First-principles data

CdGa<sub>2</sub>GeN<sub>4</sub> in I-42m, temperature: 300
functional: Boltzmann equation in PET-MAD, on a structure that the potential relaxed and DFT didn't
share of the lattice thermal conductivity that is tunnelling between modes at 300 K by the Boltzmann equation in a learned potential: 0.24 %
share of the heat-carrying phonons' scattering that is by four-phonon collisions at 300 K by the Boltzmann equation in a learned potential: 4.2 %
free path beyond which half of the heat is carried at 300 K by the Boltzmann equation in a learned potential: 238.1 nm
lattice thermal conductivity along a at 300 K by the Boltzmann equation in a learned potential: 45.70 W/(m K)
lattice thermal conductivity along b at 300 K by the Boltzmann equation in a learned potential: 45.70 W/(m K)
lattice thermal conductivity along c at 300 K by the Boltzmann equation in a learned potential: 42.66 W/(m K)

K2NaAlGeS5 in P1
functional: r²SCAN
shear modulus: 6 GPa
Young's modulus: 14 GPa

LiHoMgWN<sub>4</sub> in Pc
functional: PBEsol
energy of formation: -1.08 eV per atom

Mg<sub>2</sub>WO<sub>5</sub> in Cmcm, temperature: 300, carriers: holes, doping: 19
functional: r²SCAN
ratio of the best axis's peak power factor with holes at 300 K by AMSET to the worst axis's at that doping: 7.4
peak figure of merit with holes at 300 K for an assumed lattice: 0.15
holes' deformation potential: 1.3 eV
electronic permittivity, as AMSET was given it: 3.9
polar phonon's effective energy: 63 meV

BaTeF in P4/nmm
functional: r²SCAN
width of the clear window above the lowest plasmon: 0.53 eV
width of the hyperbolic range of photon energy: 2.72 eV
chroma C*: 8
lightness L*: 85
redness a*: -2
yellowness b*: 8

ZnBe4Se5 in R3m
functional: r²SCAN
density: 4.51 g/cm³
energy above competing phases: 28 meV/atom
cohesive energy: 3.82 eV/atom

Ni<sub>2</sub>RhIr<sub>2</sub> in C2/m
functional: r²SCAN
energy of formation: 0.02 eV per atom

delafossite copper(I) gallium oxide in R-3m
functional: r²SCAN
density: 6.30 g/cm³
energy above competing phases: -12 meV/atom
cohesive energy: 4.61 eV/atom
expt.: density = 6.034 g/cm³ (X-ray)